crystal	space group	method	result
PbSb$_{2}$Te$_{4}$	P$\bar{3}$m1	r2SCAN+rVV10	lowest zone-center optical phonon frequency 30 cm⁻¹; highest zone-centre vibrational frequency including the LO shift 170 cm⁻¹; average frequency of the IR-active modes 61 cm⁻¹
IrSi$_{3}$P$_{3}$	Cm	r2SCAN+rVV10	lowest zone-center optical phonon frequency 197 cm⁻¹; highest zone-centre vibrational frequency including the LO shift 564 cm⁻¹